DFT results

formula  method  remark  reaction energy with each species adsorbed separately [eV]
dissociation of adsorbed AlClI$_{3}$ into AlClI$_{2}$* and I* on Al-terminated Al$_{3}$Ti(110)  r²SCAN+rVV10//rev-vdW-DF2  this method puts whole depositions too far uphill; a bond is so stretched that an adsorbate may be little more than its pieces  -0.90